First-principles data

r2SCAN+rVV10 with HSE06 band edges run on monoclinic LaNbO4(010) grown on rhombohedral NaInSe2(01-12) finished: valence offset (film less substrate) = -1.11 eV, conduction offset (film less substrate) = 2.37 eV